Computed values

Formula & Symmetry & Case & measured & Functional & Remark & E$_{surf}$ [J m-2] \\
\hline
NaIn2 & P6/mmm & (10-11) surface, 8.3 Å film & - & PBE & - & 0.33 \\
wurtzite ZnS & P63mc & (10-10) surface, 9.8 Å film & - & LDA & doubtful: it includes the strain energy of another functional's geometry & 0.67 \\
w-BN(11$\bar{2}$0) & - & t$_{film}$ = 12.8 Å & - & r2SCAN & - & 2.39 \\
o-HfO$_{2}$(100) & Pca2$_{1}$, #29 & t$_{film}$ = 10.4 Å & - & LDA & doubtful: it includes the strain energy of another functional's geometry & 2.02 \\
AuPt(11$\bar{2}$0) & P$\bar{6}$m2, #187 & t$_{film}$ = 6.9 Å & - & PBEsol & - & 1.70 \\
VTaO$_{5}$(010) & P2$_{1}$/m, #11 & t$_{film}$ = 7.4 Å & - & PBEsol & - & 0.56 \\
AlOs$_{2}$Ta(110) & Fm$\bar{3}$m, #225 & t$_{film}$ = 4.4 Å & - & PET-OMAD-S (machine-learned potential) & - & 2.82 \\
Al & Fm-3m & (110) surface, 7.1 Å film & Al (Fm-3m): mean surface energy = 0.98 J/m² (crystal-vapor) & PBEsol & - & 1.12 \\
awaruite (FeNi$_{3}$) & - & (111) face, t$_{film}$ = 8.0 Å & - & MEAM (force field) & - & 1.92 \\
SnCs$_{2}$Br$_{2}$I$_{4}$(101) & I4/mmm, #139 & t$_{film}$ = 6.8 Å & - & PET-OMat-S (machine-learned potential) & - & 0.03 \\
ZnCo(10$\bar{1}$0) & P6/mmm, #191 & t$_{film}$ = 7.1 Å & - & PET-OMat-S (machine-learned potential) & - & 1.26 \\
ordered CaGeSe$_{1.5}$Te$_{1.5}$(010) & Cm, #8 & t$_{film}$ = 9.6 Å & - & PW91 & doubtful: it includes the strain energy of another functional's geometry & 0.13 \\
PbSn$_{2}$Si(11$\bar{2}$0) & R3m, #160 & t$_{film}$ = 6.7 Å & - & PBEsol & - & 0.64 \\
AuLa(010) & Cmcm, #63 & t$_{film}$ = 22.7 Å & - & r2SCAN & doubtful: it includes the strain energy of another functional's geometry & 0.76 \\
BiSbSeTe$_{2}$(010) & Cm, #8 & t$_{film}$ = 6.4 Å & - & PET-MAD-S 1.6 (machine-learned potential) & - & 0.39 \\
RuIr & P-6m2 & (11-20) surface, 9.5 Å film & - & PBE & doubtful: it includes the strain energy of another functional's geometry & 3.33 \\
SnCu$_{3}$(0001) & P6$_{3}$/mmc, #194 & t$_{film}$ = 6.4 Å & - & PBEsol & - & 1.17 \\
CaBa$_{2}$B$_{2}$O$_{6}$(100) & C2/m, #12 & t$_{film}$ = 12.6 Å & - & SevenNet-l3i5 (machine-learned potential) & - & 0.74 \\
ordered Hf$_{0.5}$Zr$_{0.5}$N(100) & Pmmn, #59 & t$_{film}$ = 4.7 Å & - & PBEsol & - & 2.81 \\
ordered Zr$_{0.5}$Hf$_{0.5}$O$_{2}$(100) & I$\bar{4}$m2, #119 & t$_{film}$ = 8.1 Å & - & PET-OMat-S (machine-learned potential) & - & 0.93 \\
TaSiC$_{2}$(11$\bar{2}$0) & R3m, #160 & t$_{film}$ = 9.6 Å & - & r2SCAN & - & 1.93 \\
Ga$_{2}$CO(11$\bar{2}$0) & R3m, #160 & t$_{film}$ = 6.6 Å & - & PBEsol & - & 1.28 \\
rutile GeO$_{2}$(100) & P4$_{2}$/mnm, #136 & t$_{film}$ = 4.4 Å & - & PBEsol & - & 1.00 \\
AlN & F-43m & (110) surface, 6.2 Å film & - & PBE & doubtful: it includes the strain energy of another functional's geometry & 2.37 \\